According to HSE06, an O vacancy defect near the polar-face SiO₂/4H-SiC interface, model no. 3 (0.6 Å into the amorphous SiO2 from interface 2, the C face, (000-1), of 4H-SiC against SiO2, at a site bonded to 1 C + 1 Si) (remark: one site in one model; one charge is only metastable; not converged with the cell's size; this method missed its lab check; includes rebonding) has a vertical (+1 → 0) level relative to the valence band maximum of 4H-SiC of 2.08 eV, a Franck-Condon shift in the final state of the +1 → 0 charge transition of 3.75 eV and a total mass-weighted displacement, +1/0 of 11.8 amu^½ Å.